Calculated properties

Substitutional Rh on the Zn site in ZnMoO4 (zinc molybdenum oxide) [P2/c] (1 out of 4) was studied in HLE16, where its net spin magnetisation per cell equals 1.001 μ_B and its highest spin moment of any atom equals 0.419 μ_B.
Within r²SCAN, a neutral vacancy on the Mg sublattice (site 1 of 3) in CaMg6O8V [P4/mmm] (32 atoms/cell) is found to have a net spin magnetisation per cell of 4 μ_B and a highest spin moment of any atom of 1.674 μ_B.
Within r²SCAN+rVV10, substitutional O on the F site (3-fold site) in orthorhombic potassium trifluoromanganate [Pnma] (x_O = 8.33%) (remark: not the ground state) is found to have a net spin magnetisation per cell of 19 μ_B and a highest spin moment of any atom of 4.356 μ_B.
Substitutional Mn on the Si site (next to 3 Ge and 1 Sn) in Ge4Si3Sn5 [P3m1] (1 out of 9) was studied in vdW-DF2 (remark: doubtful: the moment doesn't fit the electron count, so bands are partly filled on this k-mesh), where its net spin magnetisation per cell equals 3.569 μ_B and its highest spin moment of any atom equals 3.559 μ_B.
Substitutional Na on the In site in ZB indium monoarsenide (1 out of 16) was studied in mBJ (remark: doubtful: the moment doesn't fit the electron count, so bands are partly filled on this k-mesh), where its net spin magnetisation per cell equals 0.889 μ_B and its highest spin moment of any atom equals 0.094 μ_B.
Within r²SCAN+D3(BJ), substitutional Sc on the Zn site in wurtzite zinc monoselenide (1 out of 24) (remark: doubtful: the moment doesn't fit the electron count, so bands are partly filled on this k-mesh) is found to have a net spin magnetisation per cell of 0.750 μ_B and a highest spin moment of any atom of 0.466 μ_B.
Within r²SCAN+rVV10, substitutional Sn on the Sc site (site 2 of 2) in cubic scandium sesquioxide [Ia-3] (1 out of 16) is found to have a net spin magnetisation per cell of 1 μ_B and a highest spin moment of any atom of 0.216 μ_B.
Within r²SCAN, Cl substituting for F (5-fold site) in Rb2CuF5 [P4/mmm] (1 in 20) is found to have a net spin magnetisation per cell of 4 μ_B and a highest spin moment of any atom of 1.187 μ_B.